## W5MoN6 (P3m1)
PET-OMat-S (machine-learned potential) results
lowest zone-center optical phonon frequency (negative if imaginary): 33.19 1/cm

## MoHfSe2Te2 (P-6m2)
rVV10 results
compression modulus: 35 GPa

## AlAuSe2 (C2/c)
r2SCAN+rVV10 results
remark: doubtful: it includes the strain energy of another functional's geometry
formation enthalpy: -0.60 eV/atom

## Cs2RbAs (Fm-3m)
GGA-PBEsol results
hole effective mass (harmonic mean over directions): 0.783 m0
GH: 3.95 GPa
Hill-averaged Young's modulus: 10.72 GPa
elastic constant C11: 12.88 GPa
elastic constant C12: 12.36 GPa